First-principles data

| crystal | space group | system | functional | result |
|---|---|---|---|---|
| TiSn4C5 | P3m1 | - | r²SCAN | electron band mass 0.71 m0 |
| NiIrCu6 | P4/mmm | -1% isotropic strain within the (001) plane | PET-OMat-S (machine-learned potential) | V/N 12.0 Å³/atom |